First-principles data

We ran r2SCAN ΔSCF on r2SCAN+rVV10 geometries on a C atom (bonded to 2 H and 2 C; one of 2 alike) of intact adsorbed BuSH on Ru(0001) with one hcp-bound O atom per four top-layer Ru atoms (2×2 periodicity) (coverage = 0.99/nm2) (remark: not checked against measurements; the hole is probably overscreened in this small cell) and found that its core-level C 1s binding-energy shift (relative to C bonded to 2 H and 2 C in gaseous BuSH, 1.52 and 1.53 Å from its heavy neighbours, after adding the adsorbate-free surface's work function) is -0.71 eV and its final-state (screening) part of the C 1s shift (relative to C bonded to 2 H and 2 C in gaseous BuSH, 1.52 and 1.53 Å from its heavy neighbours, after adding the adsorbate-free surface's work function) is -1.66 eV.

We ran r2SCAN+rVV10 on titanium cluster containing 5 atoms, supported on copper(111) (unreacted adsorbed state) (remark: this method missed its lab check) and found that its energy of the heaped or upright form less the flat-lying form is 0.34 eV.

We ran r2SCAN+rVV10 on the 8-formula-unit perovskite SrHfO3 cell containing 1 Y in place of Hf and 1 H on interstitial sites (space group P1, fully optimized lattice, most stable atomic arrangement found) (remark: not checked against measurements) and found that its greatest distance of any O atom from its ideal site is 0.80 Å, its average distance from H to its bonded neighbors is 0.992 Å, its shortest nearest-neighbour bond length at H sites is 0.992 Å and its ECN of H is 1.

When a two-atom system of uncharged Mn and Ta in free space (spin treatment: unrestricted, state: lowest found) is calculated with scalar-relativistic ωB97M-V (remark: unlike r2SCAN's), the net unpaired electron count at an internuclear distance of 0.4 Å is 2, the net unpaired electron count at an internuclear distance of 0.7 Å is 0.00 and the net unpaired electron count at an internuclear distance of 2 Å is 2.

We ran r2SCAN+rVV10 on h-BN-like AlN with 8.33% Y substitution on the cation sublattice, layers constrained to be planar (fully relaxed Al44Y4N48 supercell, one special quasi-random structure) (remark: not checked against measurements) and found that its energy relative to the wurtzite-type (B4) structure is 216.4 meV per formula unit.

We ran PBE0-D3(BJ) on gaseous W(OiPr)5 and found that its molecular dipole moment is 1.29 D, its energy of the highest-lying occupied molecular orbital is -4.53 eV, its calculated frontier orbital energy gap is 3.35 eV, its ZPE is 1290.0 kJ/mol, its absolute entropy at 298 K (standard state) is 799 J/(mol K) and its harmonic frequency of the strongest IR band is 999 cm^-1.

When the gas-phase reaction Mg(nPr)2 → MgH(nPr) + propene is calculated with r2SCAN-D4//PBE0-D3(BJ) (remark: not checked against measurements), the enthalpy of reaction at 298 K is 91.1 kJ/mol.

We ran rev-vdW-DF2 on S solute at the Ir(111)∥BLG coincidence-lattice interface (one solute atom per 0.83 nm², matched at 13:16 surface cells, rotated by 13.9°, graphene strained by -0.5% and -0.5%) (remark: the same calculation in r2SCAN missed its lab check; an idealized interface, with no sites tried inside the graphene) and found that its Rice-Wang cohesion enhancement per segregant atom on the graphene fracture face (negative values indicate embrittlement) is 3.52 eV.

We ran HSE06 hybrid DFT on P on N's site in β-Si3N4 (space group P63/m) (charge +1, spin 1/2, on the N site with 3 Si at a mean 1.73 Å, about C3h symmetry, nucleus: Si with 4 N at 1.73 to 1.76 Å, 3.38 Å from the atom with the most spin, mean of 6 alike) (remark: this charge is never the stable one; the isotropic part lacks core polarization) and found that its smallest-magnitude principal value of the ²⁹Si hyperfine tensor is 1.82 MHz, its ²⁹Si principal hyperfine coupling constant (intermediate in magnitude) is 3.23 MHz and its largest-magnitude principal value of the ²⁹Si hyperfine tensor is 3.46 MHz.

We ran ωB97X-D3(BJ) on gaseous GaCl3(SMe2) (name: trichloro(dimethyl sulfide)gallium) and found that its widest angle at gallium between Ga–Cl and Ga–S bonds is 102 deg.

When an O atom (bonded to 2 Ga and 1 Zn; 3.71 Å from the defect) at interstitial H (charge -1; as a hydroxyl; nearest metals Ga at 2.4 Å, Zn at 2.6 Å, Ga at 2.6 Å, Ga at 2.6 Å and In at 2.9 Å) in amorphous In-Ga-Zn oxide (In:Ga:Zn = 2:1:1) is calculated with r2SCAN meta-GGA (remark: such values missed their lab check; a learned potential made the glass; the structure isn't a minimum in HSE06; metals trap two of the electrons, and in HSE06 such forms are almost never as stable as charge +1; includes a lasting rearrangement of the glass; the sign means little, as η is near 1), the ¹⁷O NMR quadrupolar coupling parameter C_Q is 3.58 MHz and the electric field gradient asymmetry parameter is 1.

When substitutional Rh on the Ti site in amorphous Ti47N33O20 (average over sites) is calculated with RPBE on r2SCAN geometries (remark: not checked against measurements; a learned potential made the glass), the energy of substitution with Rh and Ti chemical potentials taken from the bulk elements is 2.89 eV.

We ran r2SCAN-D4//ωB97X-D3(BJ) on the gas-phase electron-impact dissociative ionization Ru(C2H4)(CO) + e⁻ → C2H4⁺ + Ru(CO) + 2e⁻ (remark: not checked against measurements; a ground state's spin is unsure) and found that its thermodynamic threshold (T = 0 K) is 11.78 eV.

We ran r2SCAN meta-GGA on an In atom (bonded to 5 O; 3.68 Å from the defect) at interstitial H (charge -1; as H on metal; nearest metals Ga at 1.6 Å, Zn at 2.0 Å, Zn at 2.4 Å, Ga at 3.1 Å and Zn at 3.1 Å) in melt-quenched amorphous InGaZnO4 (quench rate 3 K/ps) (remark: such values missed their lab check, which had only other elements; a learned potential made the glass; usually not the lowest form at this charge) and found that its ¹¹⁵In quadrupolar coupling constant C_Q is -275 MHz and its electric field gradient asymmetry parameter is 0.07.

We ran transition-state theory on optB88-vdW//r2SCAN+rVV10 on the reaction O-H* + HfCp2Cl2 → O-Hf(C5H5)2Cl* + HCl (HfCp2Cl2 = dichlorobis(cyclopentadienyl)hafnium) at a full inhibitor layer of acetic acid (bound by AcOH + OH* → C2H3O2* + H2O; 3.4 per nm²) on amorphous SiO2 surface with an OH density of 4.1 nm⁻² (1.45 nm² supercell, gas pressure 10 Pa) (remark: not checked against measurements; a spectator ligand has slipped on or left its metal; an unconfirmed saddle; one patch of a glass that a learned potential made; the slab has a lower form; with estimated vibrations) and found that its log10 of the surface reaction rate constant relative to the adsorbed state, k in s⁻¹, T = 250 °C is -14.5.

When the elementary step MoO2(C2H4)F* + * → MoO2F* + C2H4* on Mo(110) is calculated with RPBE//rev-vdW-DF2, the forward activation barrier from the adsorbed reactant is 0.42 eV.

We ran r2SCAN+rVV10//rev-vdW-DF2 on surface-bound N2 on silicon-terminated Mo5Si3(110) (remark: the same calculation in rev-vdW-DF2 missed its lab check on binding energies) and found that its harmonic free energy of adsorption at 10 Pa and 200 °C is 0.61 eV, its harmonic free energy of adsorption at 10 Pa and 300 °C is 0.84 eV and its harmonic free energy of adsorption at 10 Pa and 400 °C is 1.06 eV.

When gaseous RuCl2Br2 (name: dibromodichlororuthenium) is calculated with B2GP-PLYP-D3(BJ)//ωB97X-D3(BJ) (remark: not checked against measurements; spin-contaminated), the vertical electron affinity is 2.71 eV.

We ran ωB97M-V//ωB97X-D3(BJ) on the gas-phase dissociation TeO2(OH)2⁺ → TeO(OH)2 + O⁺ (remark: not checked against measurements) and found that its 0 K dissociation energy is 4.84 eV.

We ran ωB97M-V/SMD//B3LYP-D4 on INT2 on the aqueous-phase pathway for Si–N bond breaking by H3PO4 in the Si(NH2)2(OH)-N(SiH3)2 cluster model of silicon nitride (3 further explicit waters, etchant at 1 mol/L, associative path; at this point: adduct) and found that its Wiberg index of the scissile Si–N bond to the leaving group is 0.40, its intrinsic atomic orbital (IAO) charge on the Si center is 1.78 e and its IAO partial charge of the leaving nitrogen atom is -1.10 e.

We ran HSE06 hybrid DFT on the oxygen vacancy after addition of 2 H in the near-interface region of Al2O3 (amorphous) on In2O3(001) (bixbyite) (distance from interface 1 into the amorphous Al2O3: 1.2 Å) (remark: one site in one model; shallow levels aren't counted; the passivant doesn't stay bonded at the defect; includes a wider rearrangement of the stack; its depth differs with its charge) and found that its thermodynamically stable charge state for all Fermi levels in the gap of bixbyite In2O3 is 4 e.

When gaseous GaBr2(OMe2) (name: dibromo(dimethyl ether)gallium) is calculated with ωB97M-V//ωB97X-D3(BJ) (remark: not checked against measurements), the adiabatic IE is 6.46 eV.

We ran r2SCAN+rVV10//rev-vdW-DF2 on solid Cu(C11H19O2)(C8H18Si2) (C11H19O2 has SMILES CC(C)CC(=O)C=C([O-])C(C)(C)C, C8H18Si2 has SMILES C[Si](C)(C)C#C[Si](C)(C)C) (molecular crystal, SG P21/c, 4 f.u./primitive cell) (remark: the same calculation in rev-vdW-DF2 missed its lab check on differences between like compounds) and found that its electronic sublimation energy (no vibrational corrections) is 146.3 kJ/mol and its enthalpy of sublimation at 298 K is 142.4 kJ/mol.

We ran ωB97X-D3(BJ) on the product adduct in the gas-phase ligand-exchange reaction of SiH2Cl2 with AlI3 to give SiH2ClI and AlClI2 (spin multiplicity 1) and found that its S − S(separated reactants) at 298 K and 1 bar is -152.8 J/(mol K) and its sum of Hirshfeld atomic charges Σq over the fragment from reactant 1 is -0.06 e.